Simulation summary

Sc₂AgP₂O (C2/m) by PBEsol => bulk modulus 105 GPa